Computed values

Task: estimate the r2SCAN result for Sr4Au3Ge (space group Pmm2).
Answer: absorption of a small sphere in water (400 to 700 nm) 28 μm²/μm³ and absorption of a small sphere in water (700 to 1350 nm) 9.4 μm²/μm³